{"formula": "Co3Ni2Ag3", "sg": "Cmmm, orthorhombic", "xc": "DFT-PBEsol", "remark": "doubtful: the cell and its end members may not have kept one structure", "energy of mixing from Ni5Ag3 and Co5Ag3 in the Cmmm structure [meV/atom]": 17.39}